Simulation summary

compound, space group, case, method, remark, result
SrIn2, P4/nmm, -, r2SCAN+D3(BJ), -, N(E) within ~0.2 eV of EF 0.229 states/eV per atom
TiMo2Pt2Al3, "P4mm, no. 99", -, MACE-MPA-0 (machine-learned potential), -, minimum optical phonon frequency ω_min at the Γ point (imaginary modes negative) 56.50 cm⁻¹
Ba2WO5, "Pnma, no. 62", uniaxial [001] strain of +3%, r2SCAN meta-GGA, -, static dielectric constant κ 61
Ba2ScAgO4, "P4/mmm, no. 123", -, r2SCAN meta-GGA, without LO-TO splitting, top zone-centre optical mode 613 cm⁻¹
ScBi2AsSe4Te2, "Cm, no. 8", -, r2SCAN+rVV10, doubtful: it includes the strain energy of another functional's geometry, formation enthalpy -0.6 eV atom⁻¹
BaMg2SeS2, "Immm, no. 71", uniaxial [001] strain of -3%, DFT (PBEsol), -, atomic volume 23 Å³/atom
Ca3AgAl3Sn2, "P-62m, no. 189", -, r2SCAN meta-GGA, -, atomic volume 23 Å³/atom
Bi2AsS, R-3m, -, PET-MAD-S 1.6 (machine-learned potential), doubtful: it relaxed to a cell whose proportions differ from the given one's by over 8%, formation enthalpy -0.1 eV atom⁻¹